Relaxed structures from a DFT study of the etch step (*C)3CH + I(g) → (*C)3C• + HI(g) (I• taking H) on diamond(111), with one H on each top C atom

They can include metastable forms and reference structures, such as a clean host or a free molecule. Learned potentials proposed many of the starting structures, and made any amorphous part.

A slab (C96H32I, net moment 1 μB), relaxed in r2SCAN+rVV10 with the first 48 atoms held:
129
Lattice="10.0616 0 0 -5.0308 8.7136 0 0 0 22.5" pbc="T T F"
H 1.258 0.726 6
H 3.773 0.726 6
H 6.288 0.726 6
H 8.804 0.726 6
H 0 2.905 6
H 2.515 2.905 6
H 5.031 2.905 6
H 7.546 2.905 6
H -1.258 5.083 6
H 1.258 5.083 6
H 3.773 5.083 6
H 6.288 5.083 6
H -2.515 7.261 6
H 0 7.261 6
H 2.515 7.261 6
H 5.031 7.261 6
C 1.258 0.726 7.101
C 3.773 0.726 7.101
C 6.288 0.726 7.101
C 8.804 0.726 7.101
C 0 2.905 7.101
C 2.515 2.905 7.101
C 5.031 2.905 7.101
C 7.546 2.905 7.101
C -1.258 5.083 7.101
C 1.258 5.083 7.101
C 3.773 5.083 7.101
C 6.288 5.083 7.101
C -2.515 7.261 7.101
C 0 7.261 7.101
C 2.515 7.261 7.101
C 5.031 7.261 7.101
C 0 0 7.615
C 2.515 0 7.615
C 5.031 0 7.615
C 7.546 0 7.615
C -1.258 2.178 7.615
C 1.258 2.178 7.615
C 3.773 2.178 7.615
C 6.288 2.178 7.615
C -2.515 4.357 7.615
C 0 4.357 7.615
C 2.515 4.357 7.615
C 5.031 4.357 7.615
C -3.773 6.535 7.615
C -1.258 6.535 7.615
C 1.258 6.535 7.615
C 3.773 6.535 7.615
C 5.032 -0.001 9.154
C -1.256 2.177 9.154
C 1.259 2.177 9.153
C 3.774 2.178 9.154
C 6.29 2.177 9.154
C -2.514 4.356 9.154
C 0.001 4.356 9.154
C 2.517 4.356 9.153
C 5.032 4.356 9.154
C -3.772 6.534 9.154
C -1.257 6.534 9.154
C 1.259 6.534 9.153
C 3.774 6.534 9.153
C -5.029 8.713 9.154
C -2.514 8.713 9.154
C 2.517 8.712 9.153
C -0.002 1.454 9.67
C 2.513 1.454 9.67
C 5.028 1.454 9.67
C 7.544 1.453 9.67
C -1.26 3.632 9.67
C 1.255 3.632 9.668
C 3.771 3.632 9.67
C 6.286 3.632 9.67
C -2.518 5.811 9.67
C -0.003 5.811 9.668
C 2.513 5.811 9.668
C 5.028 5.811 9.67
C -3.776 7.989 9.67
C -1.26 7.989 9.671
C 1.255 7.989 9.669
C 3.771 7.989 9.669
C -0.001 1.453 11.216
C 2.515 1.453 11.216
C 5.03 1.452 11.216
C 7.545 1.452 11.215
C -1.258 3.631 11.215
C 1.257 3.631 11.212
C 3.772 3.632 11.215
C 6.287 3.631 11.215
C -2.516 5.809 11.216
C 0 5.809 11.213
C 2.514 5.809 11.212
C 5.028 5.809 11.216
C -3.774 7.987 11.216
C -1.257 7.987 11.216
C 1.257 7.987 11.213
C 3.772 7.987 11.213
C 1.254 0.728 11.706
C 3.77 0.728 11.706
C 6.285 0.727 11.706
C 8.8 0.727 11.705
C -0.003 2.907 11.705
C 2.512 2.907 11.706
C 5.027 2.907 11.706
C 7.543 2.906 11.705
C -1.26 5.085 11.706
C 1.254 5.085 11.698
C 3.768 5.086 11.707
C 6.285 5.085 11.706
C -2.518 7.263 11.706
C -0.002 7.262 11.706
C 2.512 7.263 11.702
C 5.026 7.263 11.706
H 1.254 0.729 12.807
H 3.771 0.727 12.807
H 6.287 0.72 12.807
H 8.798 0.723 12.807
H 0.001 2.912 12.807
H 2.51 2.913 12.807
H 5.026 2.908 12.807
H 7.545 2.907 12.807
H -1.252 5.088 12.808
H 1.256 5.086 12.801
H 3.758 5.089 12.809
H 6.284 5.085 12.807
H -2.516 7.262 12.808
H 0.006 7.256 12.808
H 2.509 7.256 12.804
H 5.021 7.262 12.808
I 1.751 6.001 15.291

A slab (C96H32I, net moment 1 μB), relaxed in r2SCAN+rVV10 with the first 48 atoms held:
129
Lattice="10.0616 0 0 -5.0308 8.7136 0 0 0 22.5" pbc="T T F"
H 1.258 0.726 6
H 3.773 0.726 6
H 6.288 0.726 6
H 8.804 0.726 6
H 0 2.905 6
H 2.515 2.905 6
H 5.031 2.905 6
H 7.546 2.905 6
H -1.258 5.083 6
H 1.258 5.083 6
H 3.773 5.083 6
H 6.288 5.083 6
H -2.515 7.261 6
H 0 7.261 6
H 2.515 7.261 6
H 5.031 7.261 6
C 1.258 0.726 7.101
C 3.773 0.726 7.101
C 6.288 0.726 7.101
C 8.804 0.726 7.101
C 0 2.905 7.101
C 2.515 2.905 7.101
C 5.031 2.905 7.101
C 7.546 2.905 7.101
C -1.258 5.083 7.101
C 1.258 5.083 7.101
C 3.773 5.083 7.101
C 6.288 5.083 7.101
C -2.515 7.261 7.101
C 0 7.261 7.101
C 2.515 7.261 7.101
C 5.031 7.261 7.101
C 0 0 7.615
C 2.515 0 7.615
C 5.031 0 7.615
C 7.546 0 7.615
C -1.258 2.178 7.615
C 1.258 2.178 7.615
C 3.773 2.178 7.615
C 6.288 2.178 7.615
C -2.515 4.357 7.615
C 0 4.357 7.615
C 2.515 4.357 7.615
C 5.031 4.357 7.615
C -3.773 6.535 7.615
C -1.258 6.535 7.615
C 1.258 6.535 7.615
C 3.773 6.535 7.615
C 0.001 -0.001 9.154
C 2.517 -0.001 9.154
C 7.547 -0.001 9.154
C -1.256 2.178 9.154
C 1.259 2.177 9.154
C 3.774 2.178 9.154
C 6.29 2.178 9.154
C -2.514 4.356 9.154
C 0.001 4.356 9.153
C 2.517 4.356 9.153
C 5.032 4.356 9.154
C -3.772 6.534 9.154
C -1.256 6.534 9.153
C 1.259 6.534 9.153
C 3.775 6.535 9.153
C 0.001 8.713 9.154
C -0.002 1.454 9.67
C 2.513 1.454 9.67
C 5.028 1.454 9.67
C 7.544 1.454 9.67
C -1.26 3.632 9.669
C 1.255 3.632 9.668
C 3.771 3.632 9.67
C 6.286 3.632 9.67
C -2.518 5.811 9.669
C -0.003 5.811 9.668
C 2.513 5.811 9.668
C 5.028 5.811 9.67
C -3.775 7.989 9.67
C -1.26 7.989 9.67
C 1.255 7.989 9.67
C 3.771 7.989 9.67
C -0.001 1.454 11.216
C 2.515 1.453 11.216
C 5.03 1.452 11.215
C 7.546 1.453 11.216
C -1.258 3.632 11.213
C 1.257 3.632 11.212
C 3.772 3.631 11.215
C 6.288 3.631 11.215
C -2.515 5.809 11.213
C -0.001 5.809 11.212
C 2.514 5.809 11.212
C 5.03 5.809 11.215
C -3.773 7.988 11.216
C -1.258 7.987 11.215
C 1.256 7.987 11.215
C 3.772 7.988 11.216
C 1.254 0.728 11.706
C 3.77 0.727 11.706
C 6.285 0.727 11.706
C 8.801 0.728 11.706
C -0.003 2.908 11.706
C 2.511 2.907 11.706
C 5.027 2.907 11.705
C 7.544 2.907 11.706
C -1.261 5.085 11.702
C 1.255 5.085 11.698
C 3.769 5.085 11.705
C 6.286 5.085 11.705
C -2.518 7.262 11.706
C -0.003 7.261 11.707
C 2.511 7.262 11.706
C 5.028 7.263 11.705
H 1.255 0.73 12.807
H 3.771 0.726 12.807
H 6.285 0.726 12.807
H 8.801 0.729 12.807
H -0.001 2.918 12.807
H 2.506 2.912 12.807
H 5.028 2.907 12.807
H 7.549 2.911 12.807
H -1.253 5.086 12.804
H 1.251 5.085 12.801
H 3.763 5.086 12.807
H 6.29 5.085 12.807
H -0.002 7.25 12.808
H -2.514 7.258 12.807
H 2.508 7.257 12.807
H 5.028 7.262 12.807
I 0.203 5.068 15.291
